Relaxed structures from a DFT study of N on O's site in amorphous Ga-Zn oxide (Ga:Zn = 5:1)

They can include metastable forms and reference structures, such as a clean host or a free molecule. Learned potentials proposed many of the starting structures, and made any amorphous part.

A periodic cell (Ga60NO101Zn12, charge +1), relaxed in r2SCAN:
174
Lattice="12.8269 0 0 0 12.8269 0 0 0 12.8269" pbc="T T T"
O 5.358 6.051 0.168
Ga 1.526 4.044 0.333
O 8.102 5.185 0.255
O 2.448 8.661 0.26
Ga 5.115 12.748 0.255
O 10.287 8.844 0.544
Ga 8.448 9.242 0.476
Ga 6.332 4.576 0.669
O 6.745 2.766 0.768
Ga 3.818 9.819 0.759
O 12.821 10.284 0.799
Ga 1.213 11.713 0.786
O 11.298 1.021 1.035
O 12.503 4.805 1.026
O 12.725 7.614 1.154
O 3.815 0.718 1.346
Ga 5.758 7.67 1.299
Ga 10.992 10.432 1.271
O 2.202 5.519 1.384
Ga 0.244 1.783 1.493
Ga 3.587 2.485 1.512
Ga 1.181 8.983 1.578
O 6.372 12.47 1.577
O 7.439 8.333 1.8
O 2.419 10.742 1.774
O 9.176 10.721 1.805
O 1.823 2.904 2.026
Ga 8.721 4.841 1.958
Zn 7.05 1.374 2.099
Ga 0.631 6.235 2.098
O 0.894 0.14 2.175
O 4.941 9.527 2.237
O 4.607 3.862 2.335
Ga 10.415 1.616 2.536
O 9.686 3.367 2.523
Ga 11.382 4.378 2.46
O 6.982 4.995 2.527
Ga 3.601 5.5 2.535
O 10.12 5.908 2.485
O 4.768 6.863 2.641
O 12.105 2.688 2.88
Zn 5.633 11.27 2.905
O 8.777 0.788 3.036
O 1.603 7.753 3.018
O 11.689 10.659 3.092
Ga 8.815 11.769 3.228
Ga 7.767 8.899 3.541
Ga 12.624 12.171 3.527
Zn 2.787 12.785 3.521
O 12.451 5.553 3.599
Ga 5.987 3.965 3.688
O 6.819 2.35 3.786
Zn 4.633 8.43 3.807
O 11.314 0.567 3.876
O 9.492 8.421 3.942
O 7.327 10.768 3.916
Zn 1.89 3.382 4.007
Ga 10.652 6.878 3.969
O 4.318 11.785 4.21
O 3.025 1.812 4.344
O 2.975 5.077 4.255
O 11.936 8.173 4.307
Ga 10.806 9.709 4.498
O 6.469 8.182 4.603
Ga 0.861 7.734 4.701
O 1.159 12.18 4.736
Ga 8.342 1.938 4.799
O 9.673 11.229 4.791
Ga 11.923 2.014 4.938
O 0.358 3.349 5.189
O 10.123 2.593 5.311
O 5.616 4.802 5.325
O 3.688 7.705 5.276
O 10.611 5.808 5.54
Ga 4.007 5.884 5.565
Ga 12.425 5.017 5.651
O 8.229 0.344 5.793
O 1.414 9.173 5.762
Ga 8.048 11.147 5.838
Ga 4.827 11.823 5.948
O 0.794 6.397 6
Ga 3.479 1.749 6.089
O 7.614 2.913 6.313
Ga 7.018 7.995 6.336
O 11.274 9.896 6.344
O 12.035 0.785 6.402
O 8.378 9.246 6.388
O 4.987 0.777 6.473
Ga 3.127 8.965 6.518
Ga 0.805 12.712 6.467
O 7.766 6.304 6.631
Zn 10.196 0.133 6.655
Ga 6.98 4.575 6.741
O 6.426 11.243 6.751
Zn 6.807 1.198 6.946
O 3.982 10.503 6.939
Ga 0.138 9.703 6.979
O 2.232 0.796 7.113
Ga 10.129 3.156 7.096
Ga 9.599 6.134 7.104
O 11.802 4.053 7.273
O 3.235 3.043 7.399
O 4.114 5.907 7.41
O 5.69 8.38 7.525
Ga 9.808 9.608 7.511
O 0.791 11.288 7.633
O 9.246 11.434 7.553
Zn 1.219 7.05 7.82
O 9.148 4.497 7.871
O 10.609 7.365 7.974
O 9.92 1.604 8.059
O 2.873 8.099 8.108
Ga 5.552 10.196 8.217
Ga 4.184 4.301 8.253
O 6.078 4.222 8.368
O 0.244 8.632 8.428
Ga 4.514 7.483 8.687
O 7.19 0.554 8.768
Ga 2.356 1.717 8.755
Ga 12.69 4.075 8.896
O 1.057 5.479 8.858
N 10.113 8.444 8.94
Ga 8.01 11.649 8.933
O 7.194 10.109 9.212
O 4.777 11.626 9.299
Ga 8.868 1.258 9.478
Ga 1.093 11.374 9.472
O 0.965 2.726 9.571
Ga 11.79 8.956 9.702
O 1.472 0.316 9.754
Zn 5.402 0.517 9.767
O 3.935 1.794 9.822
Zn 9.516 4.227 9.87
O 3.523 4.456 9.983
Ga 6.523 4.995 10.021
O 5.444 6.516 10.033
O 4.884 9.071 9.96
O 12.168 10.857 9.998
O 11.384 4.263 10.145
O 8.215 5.585 10.269
O 9.071 12.387 10.273
Ga 2.026 5.493 10.396
O 2.19 10.266 10.423
O 8.411 2.657 10.508
Ga 3.981 10.596 10.577
O 11.466 0.985 10.948
O 2.875 7.048 10.868
Zn 6.795 9.226 10.918
Ga 0.518 1.431 10.985
Ga 4.207 3.109 11.084
O 12.568 8.254 11.195
O 5.975 3.73 11.297
Zn 1.662 8.569 11.305
Ga 11.788 11.989 11.393
Ga 4.572 7.091 11.604
O 5.908 0.856 11.663
O 0.845 4.965 11.667
Ga 8.756 6.383 11.836
Ga 7.259 2.162 11.924
O 7.958 8.004 11.931
Ga 11.724 4.693 11.974
O 10.616 6.277 12.018
Ga 8.766 12.014 12.125
O 0.627 12.502 12.097
O 7.664 10.587 12.246
Ga 10.46 1.761 12.361
O 4.276 11.215 12.35
O 10.509 11.461 12.53
O 8.72 0.986 12.611
O 0.635 2.4 12.587
O 10.45 3.52 12.573
Ga 11.535 7.74 12.624
O 5.126 8.567 12.596
O 3.331 3.332 12.665

A periodic cell (Ga60NO101Zn12, charge +1), relaxed in HSE06:
174
Lattice="12.8269 0 0 0 12.8269 0 0 0 12.8269" pbc="T T T"
O 5.377 6.045 0.156
Ga 5.122 12.744 0.237
Ga 1.514 4.046 0.341
O 8.122 5.197 0.26
O 2.444 8.673 0.256
O 10.291 8.849 0.539
Ga 8.453 9.243 0.473
Ga 6.361 4.578 0.643
O 6.755 2.768 0.749
Ga 3.819 9.817 0.756
O 12.817 10.29 0.828
Ga 1.212 11.714 0.811
O 11.298 1.031 1.045
O 12.498 4.808 1.024
O 12.733 7.615 1.141
O 3.82 0.742 1.271
Ga 5.759 7.665 1.287
Ga 10.987 10.43 1.277
O 2.19 5.511 1.402
Ga 0.246 1.782 1.504
Ga 3.582 2.49 1.485
Ga 1.185 8.985 1.574
O 6.353 12.479 1.581
O 7.433 8.341 1.792
O 2.417 10.73 1.771
O 9.177 10.711 1.814
O 1.827 2.896 2.028
Ga 8.724 4.846 1.964
Zn 7.052 1.377 2.095
Ga 0.624 6.243 2.098
O 0.882 0.137 2.194
O 4.939 9.528 2.23
O 4.593 3.846 2.348
Ga 10.415 1.625 2.539
O 9.697 3.374 2.507
Ga 11.386 4.384 2.46
O 6.98 4.982 2.509
Ga 3.602 5.487 2.533
O 10.114 5.904 2.507
O 4.763 6.854 2.618
O 12.104 2.695 2.878
Zn 5.623 11.27 2.904
O 8.782 0.786 3.032
O 1.583 7.762 3.019
O 11.67 10.675 3.101
Ga 8.813 11.77 3.226
Ga 7.772 8.905 3.53
Ga 12.605 12.179 3.536
O 12.445 5.564 3.593
Zn 2.754 12.77 3.617
Ga 5.986 3.963 3.673
O 6.834 2.361 3.779
Zn 4.654 8.412 3.796
O 11.313 0.586 3.882
O 9.49 8.423 3.944
O 7.328 10.768 3.912
Zn 1.896 3.379 4.012
Ga 10.651 6.88 3.977
O 4.317 11.783 4.227
O 2.984 5.076 4.256
O 11.928 8.179 4.307
O 2.999 1.798 4.387
Ga 10.797 9.712 4.497
O 6.487 8.177 4.596
Ga 0.847 7.742 4.7
Ga 8.337 1.946 4.806
O 9.663 11.228 4.788
O 1.124 12.175 4.763
Ga 11.913 2.029 4.941
O 0.343 3.363 5.176
O 10.113 2.604 5.316
O 5.625 4.812 5.305
O 3.704 7.705 5.274
O 10.618 5.82 5.551
Ga 4.015 5.887 5.555
Ga 12.424 5.025 5.653
O 8.224 0.349 5.786
O 1.416 9.166 5.771
Ga 8.047 11.144 5.831
O 0.786 6.404 5.993
Ga 4.831 11.811 5.959
Ga 3.47 1.737 6.122
O 7.595 2.919 6.309
Ga 7.029 7.992 6.328
O 11.278 9.895 6.338
O 12.024 0.802 6.402
O 8.381 9.248 6.384
O 4.975 0.762 6.482
Ga 3.131 8.952 6.518
Ga 0.783 12.726 6.491
O 7.771 6.3 6.628
Zn 10.181 0.148 6.659
Ga 6.968 4.581 6.728
O 6.432 11.238 6.749
Zn 6.799 1.198 6.938
O 3.996 10.482 6.938
Ga 0.139 9.709 6.978
O 2.209 0.804 7.14
Ga 10.144 3.162 7.101
Ga 9.6 6.134 7.111
O 11.816 4.045 7.274
O 3.248 3.029 7.426
O 4.119 5.899 7.394
O 5.709 8.372 7.523
Ga 9.81 9.617 7.501
O 9.244 11.435 7.546
O 0.773 11.295 7.643
Zn 1.215 7.045 7.82
O 9.163 4.497 7.869
O 10.586 7.363 8.003
O 9.91 1.615 8.06
O 2.886 8.079 8.1
Ga 5.558 10.185 8.219
Ga 4.182 4.308 8.253
O 6.075 4.238 8.359
O 0.243 8.634 8.418
Ga 4.529 7.481 8.677
O 7.186 0.552 8.758
Ga 2.351 1.718 8.781
Ga 12.691 4.076 8.902
O 1.056 5.479 8.868
N 10.131 8.454 8.917
Ga 8.005 11.655 8.916
O 7.202 10.114 9.201
O 4.786 11.614 9.3
Ga 8.852 1.258 9.468
Ga 1.095 11.375 9.479
O 0.953 2.718 9.579
Ga 11.796 8.959 9.695
O 1.467 0.314 9.774
Zn 5.392 0.512 9.771
O 3.924 1.79 9.852
Zn 9.512 4.223 9.872
O 4.897 9.068 9.949
O 3.514 4.457 9.975
Ga 6.521 4.994 10.016
O 5.433 6.507 10.027
O 12.178 10.854 10.011
O 11.383 4.285 10.136
O 8.208 5.58 10.279
O 9.062 12.39 10.255
Ga 2.022 5.491 10.404
O 2.202 10.264 10.406
O 8.399 2.652 10.497
Ga 3.99 10.584 10.573
O 2.871 7.036 10.889
Zn 6.828 9.226 10.902
O 11.479 0.971 10.964
Ga 0.519 1.427 11
Ga 4.199 3.127 11.085
O 12.563 8.264 11.192
O 5.968 3.732 11.287
Zn 1.664 8.572 11.303
Ga 11.808 11.98 11.411
Ga 4.571 7.081 11.601
O 5.941 0.832 11.652
O 0.841 4.954 11.668
Ga 8.765 6.386 11.832
Ga 7.267 2.147 11.918
O 7.971 8.004 11.93
Ga 11.722 4.697 11.966
O 10.621 6.283 12.019
Ga 8.783 12.012 12.102
O 0.639 12.491 12.114
O 7.688 10.587 12.239
O 4.291 11.2 12.343
Ga 10.471 1.753 12.364
O 10.458 3.511 12.542
O 10.516 11.464 12.535
O 8.734 0.979 12.591
O 0.643 2.39 12.6
Ga 11.538 7.746 12.621
O 5.113 8.551 12.596
O 3.321 3.362 12.66

A periodic cell (Ga60NO101Zn12, net moment 1 μB), relaxed in r2SCAN:
174
Lattice="12.8269 0 0 0 12.8269 0 0 0 12.8269" pbc="T T T"
O 5.387 6.071 0.114
O 8.109 5.147 0.23
Ga 5.077 12.757 0.24
Ga 1.536 4.075 0.316
O 2.472 8.682 0.272
Ga 8.473 9.194 0.513
Ga 6.327 4.585 0.632
O 10.308 8.828 0.627
O 6.695 2.772 0.728
Ga 3.856 9.814 0.792
O 0.021 10.318 0.825
Ga 1.264 11.733 0.809
O 11.269 1.037 0.96
O 12.534 4.843 1.003
O 12.761 7.628 1.15
O 3.766 0.712 1.337
Ga 5.784 7.605 1.319
Ga 11.011 10.445 1.297
Ga 0.218 1.776 1.429
O 2.221 5.548 1.36
Ga 3.575 2.489 1.477
O 6.36 12.474 1.521
Ga 1.203 9.003 1.593
O 7.461 8.28 1.826
O 2.446 10.748 1.801
O 9.205 10.775 1.805
Ga 8.718 4.803 1.937
Zn 7.108 1.356 2.024
O 1.815 2.918 1.988
Ga 0.649 6.243 2.098
O 0.889 0.16 2.183
O 4.58 3.854 2.327
O 4.95 9.515 2.276
Ga 11.384 4.361 2.395
O 10.128 5.899 2.388
Ga 10.415 1.592 2.492
O 6.976 4.985 2.5
Ga 3.593 5.49 2.537
O 9.672 3.348 2.551
O 4.777 6.836 2.663
O 12.1 2.678 2.823
Zn 5.67 11.266 2.865
O 8.79 0.763 3.039
O 1.608 7.771 3.036
O 11.706 10.64 3.122
Ga 8.795 11.743 3.287
Ga 12.637 12.164 3.533
Zn 2.801 12.812 3.457
Ga 5.979 3.926 3.647
O 12.462 5.53 3.559
Ga 7.736 8.904 3.568
O 6.822 2.321 3.71
Zn 4.627 8.427 3.822
O 11.323 0.558 3.85
Ga 10.624 6.846 3.897
O 7.312 10.736 3.854
Zn 1.852 3.376 3.969
O 9.454 8.382 3.991
O 4.321 11.807 4.121
O 2.904 5.099 4.238
O 11.91 8.134 4.247
O 2.993 1.821 4.321
Ga 10.794 9.674 4.5
O 6.45 8.185 4.646
Ga 0.829 7.734 4.706
O 1.172 12.164 4.739
Ga 8.337 1.908 4.759
O 9.661 11.166 4.822
Ga 11.902 1.996 4.925
O 0.33 3.335 5.164
O 10.122 2.552 5.319
O 5.532 4.763 5.269
O 3.665 7.714 5.282
O 10.55 5.669 5.377
Ga 3.959 5.884 5.541
Ga 12.387 5.001 5.603
O 8.24 0.353 5.791
O 1.383 9.159 5.795
Ga 4.852 11.824 5.844
O 0.719 6.408 6.011
Ga 3.483 1.749 6.058
Ga 8.206 11.18 6.072
O 7.578 2.928 6.203
O 11.27 9.769 6.347
O 4.988 0.769 6.382
O 12.056 0.789 6.404
Ga 7.002 7.989 6.373
O 7.691 6.249 6.55
Ga 3.128 9.001 6.513
Ga 0.829 12.72 6.457
O 8.38 9.216 6.551
Ga 6.897 4.543 6.661
O 6.442 11.23 6.651
Zn 10.251 0.161 6.806
Zn 6.804 1.204 6.929
Ga 9.54 5.971 6.944
O 3.992 10.54 6.866
Ga 0.133 9.737 7.012
O 2.238 0.816 7.11
Ga 10.116 3.095 7.101
O 11.764 4.067 7.255
O 3.232 3.07 7.352
O 4.093 5.941 7.386
Ga 9.976 8.956 7.46
O 5.689 8.458 7.582
O 9.27 11.548 7.61
O 0.806 11.311 7.655
O 9.097 4.416 7.845
Zn 1.15 7.106 7.832
O 10.351 7.244 7.84
O 9.913 1.61 8.149
O 2.835 8.141 8.109
Ga 5.703 10.332 8.144
Ga 4.171 4.327 8.224
O 6.052 4.229 8.312
O 0.077 8.65 8.462
Ga 2.357 1.779 8.724
Ga 4.492 7.523 8.681
O 6.99 0.935 8.787
Ga 12.651 4.128 8.874
O 1.029 5.525 8.856
N 10.088 9.554 9.29
O 7.161 10.115 9.329
Ga 8.767 10.929 9.269
O 4.767 11.542 9.291
Ga 8.678 1.132 9.412
O 0.947 2.782 9.521
Ga 1.175 11.466 9.491
Zn 5.392 0.478 9.723
O 1.49 0.399 9.765
O 3.913 1.779 9.792
Zn 9.489 4.131 9.822
Ga 11.845 9.212 9.856
O 3.505 4.433 9.952
Ga 6.518 4.991 9.962
O 5.423 6.479 9.979
O 12.286 11.035 10.081
O 11.36 4.241 10.151
O 4.816 8.905 10.184
O 8.222 5.527 10.255
Ga 2.036 5.495 10.376
O 2.198 10.268 10.412
O 8.988 12.374 10.38
Ga 3.999 10.532 10.592
O 8.625 2.508 10.662
Ga 0.507 1.526 10.949
O 2.862 7.044 10.884
O 11.476 1.044 10.972
Ga 4.224 3.081 11.046
Zn 6.753 9.224 11.016
O 6.004 3.688 11.209
O 12.563 8.326 11.251
Zn 1.678 8.567 11.327
Ga 4.604 7.22 11.528
Ga 11.841 12.104 11.508
O 0.846 4.984 11.642
O 5.833 0.877 11.653
Ga 8.767 6.336 11.817
Ga 7.225 2.139 11.893
O 8.019 7.982 11.921
Ga 11.735 4.704 11.961
O 10.633 6.296 11.985
O 0.693 12.583 12.154
Ga 10.343 1.83 12.289
O 7.699 10.544 12.302
Ga 8.765 12.009 12.258
O 4.269 11.2 12.354
O 10.536 11.424 12.525
O 0.64 2.454 12.557
O 3.349 3.341 12.632
O 10.495 3.562 12.68
Ga 11.533 7.735 12.66
O 5.184 8.584 12.68
O 8.665 0.967 12.751

A periodic cell (Ga60NO101Zn12, net moment 1 μB), relaxed in HSE06:
174
Lattice="12.8269 0 0 0 12.8269 0 0 0 12.8269" pbc="T T T"
O 5.408 6.069 0.095
O 8.135 5.162 0.222
Ga 5.085 12.755 0.224
Ga 1.519 4.076 0.326
O 2.469 8.691 0.268
Ga 8.478 9.203 0.513
Ga 6.362 4.581 0.568
O 10.315 8.835 0.606
O 6.723 2.773 0.711
Ga 3.859 9.807 0.791
Ga 1.268 11.735 0.842
O 0.018 10.324 0.851
O 11.287 1.036 0.995
O 12.52 4.841 1.002
O 12.769 7.63 1.136
O 3.769 0.732 1.265
Ga 5.792 7.585 1.302
Ga 11.009 10.44 1.302
O 2.204 5.536 1.379
Ga 0.232 1.779 1.46
Ga 3.566 2.491 1.457
O 6.343 12.489 1.53
Ga 1.209 9.005 1.589
O 7.456 8.287 1.815
O 2.442 10.728 1.804
O 9.206 10.745 1.818
Ga 8.718 4.807 1.933
Zn 7.101 1.363 2.03
O 1.816 2.911 1.999
Ga 0.639 6.251 2.099
O 0.89 0.155 2.216
O 4.56 3.834 2.346
O 4.945 9.523 2.274
Ga 11.387 4.37 2.405
O 10.118 5.895 2.41
Ga 10.417 1.601 2.511
O 9.685 3.355 2.526
O 6.97 4.977 2.462
Ga 3.592 5.475 2.533
O 4.771 6.827 2.637
O 12.098 2.688 2.836
Zn 5.653 11.27 2.865
O 8.795 0.759 3.032
O 1.586 7.777 3.037
O 11.689 10.656 3.13
Ga 8.784 11.741 3.276
Ga 5.982 3.936 3.624
O 12.455 5.543 3.555
Ga 7.737 8.909 3.555
Ga 12.617 12.169 3.551
Zn 2.754 12.797 3.556
O 6.843 2.345 3.705
Zn 4.649 8.408 3.807
O 7.306 10.735 3.841
O 11.324 0.578 3.867
Ga 10.617 6.85 3.905
Zn 1.861 3.381 3.983
O 9.449 8.383 3.988
O 4.309 11.809 4.135
O 2.914 5.101 4.239
O 11.899 8.14 4.244
O 2.957 1.807 4.371
Ga 10.781 9.677 4.496
O 6.467 8.177 4.638
Ga 0.812 7.743 4.704
Ga 8.331 1.917 4.77
O 9.645 11.163 4.81
O 1.134 12.155 4.775
Ga 11.895 2.016 4.937
O 0.317 3.354 5.16
O 5.546 4.776 5.248
O 10.111 2.567 5.323
O 3.683 7.715 5.279
O 10.556 5.681 5.388
Ga 3.974 5.888 5.53
Ga 12.382 5.011 5.61
O 8.237 0.357 5.78
O 1.385 9.151 5.803
Ga 4.847 11.81 5.851
O 0.707 6.417 6.006
Ga 3.47 1.737 6.094
Ga 8.204 11.177 6.062
O 7.554 2.928 6.205
O 11.273 9.767 6.337
O 4.97 0.752 6.386
O 12.045 0.811 6.412
Ga 7.01 7.986 6.365
O 7.689 6.244 6.547
Ga 3.132 8.987 6.511
O 8.381 9.214 6.544
Ga 0.805 12.737 6.487
O 6.441 11.218 6.638
Ga 6.887 4.546 6.655
Zn 10.23 0.176 6.8
Zn 6.79 1.198 6.916
Ga 9.534 5.972 6.948
O 3.998 10.522 6.865
Ga 0.133 9.745 7.005
O 2.217 0.822 7.144
Ga 10.13 3.1 7.109
O 11.776 4.059 7.259
O 3.245 3.054 7.384
O 4.104 5.933 7.37
Ga 9.977 8.961 7.447
O 5.704 8.455 7.58
O 9.274 11.537 7.586
O 0.784 11.318 7.667
O 9.106 4.416 7.837
Zn 1.147 7.101 7.831
O 10.322 7.253 7.842
O 9.9 1.616 8.146
O 2.848 8.121 8.101
Ga 5.714 10.329 8.138
Ga 4.169 4.336 8.227
O 6.048 4.237 8.313
O 0.073 8.652 8.447
Ga 4.507 7.522 8.671
O 6.983 0.882 8.761
Ga 2.36 1.782 8.757
Ga 12.655 4.125 8.882
O 1.026 5.524 8.866
Ga 8.769 10.937 9.241
N 10.104 9.57 9.276
O 7.176 10.11 9.315
O 4.781 11.526 9.293
Ga 8.655 1.135 9.394
O 0.937 2.771 9.535
Ga 1.184 11.468 9.497
Zn 5.39 0.474 9.728
O 1.5 0.395 9.794
O 3.911 1.783 9.829
Zn 9.48 4.129 9.826
Ga 11.858 9.214 9.846
O 3.491 4.437 9.945
Ga 6.516 4.992 9.962
O 5.41 6.47 9.97
O 11.355 4.264 10.139
O 12.308 11.026 10.101
O 4.83 8.896 10.188
O 8.214 5.534 10.257
Ga 2.028 5.498 10.386
O 2.215 10.265 10.393
O 8.996 12.375 10.35
O 8.548 2.526 10.601
Ga 4.011 10.521 10.592
O 2.858 7.037 10.9
O 11.5 1.022 10.995
Ga 0.518 1.518 10.973
Zn 6.776 9.227 11.004
Ga 4.212 3.111 11.054
O 5.986 3.719 11.234
O 12.562 8.329 11.243
Zn 1.682 8.573 11.326
Ga 4.604 7.223 11.519
Ga 11.872 12.086 11.53
O 5.876 0.852 11.645
O 0.838 4.971 11.643
Ga 8.778 6.349 11.804
Ga 7.244 2.121 11.889
O 8.03 7.99 11.92
Ga 11.728 4.705 11.952
O 10.639 6.301 11.984
Ga 8.786 12.011 12.215
O 0.712 12.573 12.18
Ga 10.394 1.801 12.322
O 7.722 10.552 12.293
O 4.285 11.186 12.35
O 10.547 11.442 12.54
O 0.644 2.441 12.58
O 3.333 3.367 12.632
O 10.493 3.543 12.63
O 8.702 0.967 12.706
Ga 11.539 7.74 12.653
O 5.173 8.57 12.685

A periodic cell (Ga60NO101Zn12, charge -1), relaxed in r2SCAN:
174
Lattice="12.8269 0 0 0 12.8269 0 0 0 12.8269" pbc="T T T"
O 5.365 6.09 0.106
O 8.113 5.136 0.186
Ga 5.061 12.792 0.218
Ga 1.525 4.073 0.298
O 2.383 8.838 0.349
Ga 8.416 9.03 0.432
Ga 6.325 4.602 0.574
O 6.674 2.789 0.712
O 10.239 8.847 0.763
Ga 3.84 9.893 0.83
Ga 1.29 11.764 0.796
O 11.215 1.044 0.915
O 12.515 4.827 0.985
O 0.059 10.35 1.002
O 12.676 7.583 1.157
O 3.788 0.77 1.33
O 2.198 5.57 1.346
Ga 5.71 7.614 1.335
Ga 10.999 10.505 1.335
Ga 0.169 1.774 1.386
Ga 3.569 2.534 1.467
O 6.365 12.51 1.472
Ga 1.077 8.916 1.627
O 9.298 11.243 1.683
O 7.436 8.22 1.814
O 2.644 11.073 1.794
Ga 8.707 4.829 1.906
Zn 7.103 1.384 2.025
O 1.799 2.938 1.962
O 0.808 0.173 2.147
Ga 0.607 6.197 2.091
O 4.559 3.891 2.32
O 4.939 9.499 2.297
Ga 11.355 4.356 2.38
O 10.12 5.929 2.353
Ga 10.405 1.602 2.477
O 9.656 3.376 2.525
O 6.963 5.026 2.454
Ga 3.551 5.497 2.55
O 4.739 6.838 2.699
O 12.069 2.671 2.775
Zn 5.711 11.267 2.804
O 8.782 0.843 3.093
O 1.535 7.754 3.059
O 11.625 10.613 3.193
Ga 8.807 11.814 3.345
Zn 2.895 12.71 3.268
O 12.448 5.505 3.549
Ga 7.72 8.882 3.549
Ga 12.629 12.129 3.514
Ga 5.976 3.974 3.613
O 6.791 2.369 3.696
O 7.355 10.696 3.665
O 11.329 0.542 3.843
Ga 10.586 6.833 3.902
Zn 4.641 8.443 3.864
Zn 1.832 3.315 3.957
O 9.43 8.379 3.998
O 4.413 11.821 4.101
O 2.873 5.077 4.247
O 2.985 1.763 4.272
O 11.856 8.11 4.337
Ga 10.744 9.667 4.616
Ga 0.776 7.693 4.746
O 6.46 8.199 4.677
O 1.204 12.073 4.671
Ga 8.289 1.88 4.763
O 9.611 11.175 4.879
Ga 11.876 1.923 4.971
O 0.294 3.278 5.136
O 5.538 4.801 5.245
O 10.498 5.541 5.285
O 3.638 7.716 5.289
O 10.104 2.464 5.352
Ga 3.941 5.886 5.531
Ga 12.352 4.948 5.586
O 7.959 0.314 5.679
O 1.332 9.104 5.843
Ga 4.905 11.814 5.826
Ga 3.491 1.725 6.005
O 0.695 6.344 6.021
O 7.584 2.945 6.205
Ga 8.267 11.296 6.214
O 12.172 0.717 6.437
O 4.974 0.75 6.416
Ga 7.06 8.043 6.397
O 11.227 9.838 6.449
Ga 0.948 12.618 6.389
Ga 3.094 9.008 6.524
Ga 6.891 4.566 6.641
O 7.709 6.268 6.562
O 8.435 9.248 6.635
O 6.46 11.154 6.633
O 3.99 10.534 6.819
Ga 9.562 5.928 6.89
Zn 6.777 1.237 6.959
O 2.266 0.799 7.08
Ga 10.073 3.049 7.102
Ga 0.093 9.708 7.076
Zn 10.618 0.037 7.224
O 11.748 4.019 7.238
O 3.217 3.072 7.292
O 4.095 5.935 7.373
O 10.58 7.177 7.565
O 5.727 8.464 7.607
Ga 9.974 8.865 7.628
O 0.893 11.263 7.639
O 9.097 4.402 7.835
Zn 1.089 7.116 7.842
O 9.232 11.746 7.764
O 2.836 8.125 8.118
O 9.957 1.616 8.241
Ga 4.146 4.311 8.203
Ga 5.738 10.342 8.156
O 6.032 4.228 8.284
Ga 4.505 7.511 8.643
O 0.092 8.659 8.554
Ga 2.353 1.778 8.683
O 6.988 0.998 8.818
Ga 12.641 4.131 8.853
O 1.03 5.523 8.855
O 7.176 10.245 9.349
O 4.734 11.543 9.26
N 9.974 9.338 9.429
Ga 8.916 10.844 9.409
Ga 8.687 1.004 9.452
O 0.931 2.771 9.48
Ga 1.209 11.46 9.484
Zn 5.378 0.472 9.695
O 3.924 1.816 9.731
O 1.526 0.402 9.755
Zn 9.483 4.044 9.799
O 3.494 4.444 9.937
Ga 6.498 4.987 9.929
Ga 11.74 9.276 9.875
O 5.397 6.471 9.966
O 12.29 11.106 9.986
O 11.35 4.277 10.128
O 8.222 5.474 10.195
O 4.848 8.9 10.194
Ga 2.038 5.521 10.377
O 2.221 10.273 10.432
O 9.009 12.332 10.515
Ga 4.025 10.528 10.592
O 8.669 2.434 10.7
O 11.477 1.066 10.947
Ga 0.512 1.522 10.922
Zn 6.812 9.247 10.937
Ga 4.231 3.08 11.028
O 2.823 7.071 10.961
O 6.006 3.707 11.2
O 12.516 8.493 11.34
Zn 1.64 8.61 11.361
Ga 11.826 12.12 11.44
Ga 4.602 7.256 11.511
O 5.766 0.938 11.626
O 0.837 4.987 11.628
Ga 8.771 6.285 11.738
Ga 7.226 2.104 11.901
Ga 11.726 4.723 11.941
O 7.929 7.886 11.871
O 10.622 6.33 11.969
O 0.682 12.555 12.125
Ga 10.279 1.842 12.238
O 4.314 11.217 12.328
O 7.728 10.475 12.357
O 10.623 11.287 12.442
O 0.649 2.443 12.53
Ga 8.832 11.939 12.541
O 3.345 3.363 12.607
O 10.487 3.574 12.64
Ga 11.453 7.8 12.664
O 5.084 8.596 12.719
O 8.635 0.957 12.809
